Calculated properties

formula  symmetry  system  method  result
BaZnP  -  (010)-cut slab, about 12 Å thick, orientation given in the ordered crystal's axes, with mercury in place of the outermost zinc  GGA-PBEsol  mean nearest-neighbour (NN) spacing 2.647 Å; vertical height h between the lowest and highest atoms 12.88 Å; first-neighbor distance from a substitutional site to the film's host atoms 3.313 Å
CoNiCu₂ (112̄0) surface  R3̄m  film thickness 4.9 Å  GGA-PBEsol  mean nearest-neighbour (NN) spacing 2.374 Å; geometric slab thickness excluding atomic radii 3.658 Å; shortest interatomic distance 2.301 Å